Formula	Space group	System	Functional	Remark	Result
Ba3CaRu2O9	P63/mmc	F substituting for O (next to 1 Ru), 1 in 18	r²SCAN	not the ground state; doubtful: the moment doesn't fit the electron count, so bands are partly filled on this k-mesh	total spin moment per cell 7.456 μ_B; maximum local spin moment 1.417 μ_B
RbMgCrBr6	P312	-	HSE	-	maximum local spin moment 3.036 μ_B
Fe	I4/mmm	-	GGA-PBEsol	doubtful	near-EF spin polarization -0.63 %
AuCu2(001)	I41/amd	5.7 Å film	MACE-MPA-0 (machine-learned potential)	-	E_surf 0.87 J m-2
LaTaN2O	Fmmm	-	HSE	-	R at 589 nm 26.93 %; refractive index at 589 nm 3.104; k (589 nm) 0.388; refractive index at 193 nm 2.243; k (193 nm) 1.349
SrScHfPt2(100)	I-4m2	9.1 Å film	GGA-PBEsol	-	E_surf 1.40 J m-2
Co2NiRu5Ge2Si6	P1	-	MACE-MPA-0 (machine-learned potential)	-	mixing enthalpy with respect to R3 CoNi3GeSi3 and R3 CoRu3GeSi3 -1.257 meV atom⁻¹
V4CuTe8	F-43m	-	HSE	doubtful: it includes the strain energy of another functional's geometry	formation energy from the elements -0.56 eV/atom
GaGeO3	P-31m	-	MACE-MPA-0 (machine-learned potential)	-	stiffness matrix element C44 45.89 GPa; Hill-averaged Poisson ratio 0.299
Co2Pd3Ni	Cm	point defect Cu_Ni, 1 in 6	HSE	doubtful: the cells may be in different spin or electronic states, so their differences needn't come from the stated change	total spin moment per cell 37.34 μ_B; maximum local spin moment 2.469 μ_B
HfRhGe	P-62m	-	PET-OMat-S (machine-learned potential)	-	average volume per atom 16.6 Å3/atom
Al3InNPAs2	Pmm2	-	GGA-PBEsol	-	average volume per atom 19.8 Å3/atom